Computed values

monoclinic GeInS<sub>4</sub>Y (P2<sub>1</sub>) by r2SCAN and r2SCAN+rVV10 → high-frequency dielectric constant 6.56, lattice contribution to the permittivity ε<sub>latt</sub> 12.3, optical refractive index 2.56, double refraction 0.161, below-bandgap Fresnel reflectance 0.192, electronic polarisability 26.5 Å³ per formula unit
monoclinic Li<sub>2</sub>MnO<sub>7</sub>P<sub>2</sub> (P2<sub>1</sub>/c) by r2SCAN+U and HSE06 → high-frequency dielectric constant 2.59, lattice contribution to the permittivity ε<sub>latt</sub> 4.39, optical refractive index 1.61, double refraction 0.015, below-bandgap Fresnel reflectance 0.055, electronic polarisability 11.0 Å³ per formula unit
CaV(CO3)2 (R-3) by r2SCAN+U and HSE06 → high-frequency dielectric constant 2.89, lattice contribution to the permittivity ε<sub>latt</sub> 3.86, optical refractive index 1.70, double refraction 0.206, below-bandgap Fresnel reflectance 0.067, electronic polarisability 10.1 Å³ per formula unit
orthorhombic CsF<sub>5</sub>NiPd (Imma) by r2SCAN+U and HSE06 → high-frequency dielectric constant 2.61, lattice contribution to the permittivity ε<sub>latt</sub> 4.89, optical refractive index 1.62, double refraction 0.043, below-bandgap Fresnel reflectance 0.055, electronic polarisability 10.7 Å³ per formula unit
tetragonal BiOSe (I4/mmm) by r2SCAN → high-frequency dielectric constant 11.2, lattice contribution to the permittivity ε<sub>latt</sub> 77.1, optical refractive index 3.35, double refraction 0.410, below-bandgap Fresnel reflectance 0.292, electronic polarisability 11.4 Å³ per formula unit
double perovskite lanthanum nickel manganite (P2<sub>1</sub>/c) by HSE06 → high-frequency dielectric constant 5.73, optical refractive index 2.39, double refraction 0.032, below-bandgap Fresnel reflectance 0.169, electronic polarisability 17.1 Å³ per formula unit
monoclinic NaO<sub>12</sub>Sb<sub>3</sub>Sr<sub>4</sub> (P2<sub>1</sub>/c) by HSE06 → high-frequency dielectric constant 3.56, optical refractive index 1.89, double refraction 0.006, below-bandgap Fresnel reflectance 0.095, electronic polarisability 29.4 Å³ per formula unit
anorpiment (arsenic(III) sulfide) (P-1) by HSE06 → high-frequency dielectric constant 5.91, optical refractive index 2.43, double refraction 0.380, below-bandgap Fresnel reflectance 0.174, electronic polarisability 18.3 Å³ per formula unit; vs measured: As2S3 (P21/c): electronic permittivity 7.5; As2S3 (amorphous): refractive index 2.41 (infrared glass); As2S3 (orpiment, P21/c): size of the birefringence 0.62 (at 589 nm)
monoclinic ClFO<sub>7</sub>Pb<sub>2</sub>Se<sub>2</sub>Ti (P2<sub>1</sub>) by HSE06 → high-frequency dielectric constant 4.01, optical refractive index 2.00, double refraction 0.193, below-bandgap Fresnel reflectance 0.111, electronic polarisability 27.0 Å³ per formula unit
trigonal Al<sub>2</sub>BaO<sub>8</sub>Ti<sub>2</sub> (P-3) by HSE06 → high-frequency dielectric constant 2.80, optical refractive index 1.67, double refraction 0.007, below-bandgap Fresnel reflectance 0.063, electronic polarisability 19.0 Å³ per formula unit
triclinic UH₄C₈O₆ (P-1) by HSE06 → high-frequency dielectric constant 3.13, optical refractive index 1.77, double refraction 0.404, below-bandgap Fresnel reflectance 0.077, electronic polarisability 21.6 Å³ per formula unit
CuAu-I-type AsGa<sub>2</sub>Sb by HSE06 → high-frequency dielectric constant 12.7, optical refractive index 3.56, double refraction 0.031, below-bandgap Fresnel reflectance 0.315, electronic polarisability 19.3 Å³ per formula unit
tetragonal Ba<sub>2</sub>F<sub>6</sub>Zn (I4/mmm) by r2SCAN → high-frequency dielectric constant 2.52, lattice contribution to the permittivity ε<sub>latt</sub> 12.9, optical refractive index 1.59, double refraction 0.011, below-bandgap Fresnel reflectance 0.051, electronic polarisability 10.9 Å³ per formula unit
Hf2TiNi4Sb4 (I-42m) by r2SCAN → high-frequency dielectric constant 18.4, lattice contribution to the permittivity ε<sub>latt</sub> 4.15, optical refractive index 4.29, double refraction 0.072, below-bandgap Fresnel reflectance 0.387, electronic polarisability 43.2 Å³ per formula unit
trigonal AgScTe<sub>2</sub> (P-3m1) by HSE06 → high-frequency dielectric constant 11.9, optical refractive index 3.45, double refraction 0.117, below-bandgap Fresnel reflectance 0.303, electronic polarisability 19.5 Å³ per formula unit
beta-OsP4 (P-1) by HSE06 → high-frequency dielectric constant 13.3, optical refractive index 3.65, double refraction 0.113, below-bandgap Fresnel reflectance 0.325, electronic polarisability 15.0 Å³ per formula unit